| Compound | Symmetry | Theory | Remark | Result |
|---|---|---|---|---|
| Sr2CuP2O8 | C2/m | HSE06 | not the ground state | calculated gap between filled and empty levels 3.670 eV; largest spin moment on one atom 0.770 μB |
| hexagonal RhTiP | P-62m, no. 189 | r2SCAN | doubtful: it includes the strain energy of another functional's geometry | formation energy -1.19 eV per atom |